DFT results

ZrMo2O8 [C2/c]
functional: evGW@r2SCAN
calculated band gap: 5.21 eV

rock-salt cadmium oxide
functional: HSE12
calculated band gap: 1.33 eV
measured: optical gap = 2.5 eV (direct)